DFT results

Crystal & Symmetry & Functional & Bulk modulus B0 [GPa] \\
\hline
Na2TiNi2S4 & C2/m & r2SCAN meta-GGA & 62 \\
Zn3HgSe4 & Cm & r2SCAN meta-GGA & 60 \\
Ti6Ga2C & Fm-3m & PET-OMat-S (machine-learned potential) & 127 \\
Hf3Co2Zn3 & P-62m & DFT (PBEsol) & 139 \\
Ga3AlBAs5 & Imm2 & DFT (PBEsol) & 79 \\
Hf2ZrCrN4 & Pmmm & r2SCAN meta-GGA & 259 \\
Sc6Te4S & C2/m & DFT (PBEsol) & 59 \\
Yb3Ag2HgGe3 & Amm2 & r2SCAN meta-GGA & 73 \\